In the lab, bulk Ti3Al (P63/mmc) shows a band gap of 0 eV (metallic, no gap). Calculations on the (10-10) surface of Ti3Al (space group P63/mmc) (4.9 Å film) with DFT-LDA yield a calculated band gap of 0.00 eV.